ScVO3(0001) surface (space group R-3), 9.3 Å film | PBEsol+SOC | density of states within about 0.2 eV of the Fermi energy: 0.501 states/eV per atom | maximum local spin moment: 1.925 μB | highest atom-resolved orbital moment mL in absolute value: 0.046 μB
HfTa2MoC3(11-20) surface (space group R3m), 7.8 Å film | PBEsol | density of states within about 0.2 eV of the Fermi energy: 0.598 states/eV per atom
SrAuZn3 (space group I4mm), (100) surface, 8.5 Å film | vdW-DF3-opt1 | density of states within about 0.2 eV of the Fermi energy: 0.558 states/eV per atom
PtAl4Ge (space group P4/mmm) | HSE06 | density of states within about 0.2 eV of the Fermi energy: 0.179 states/eV per atom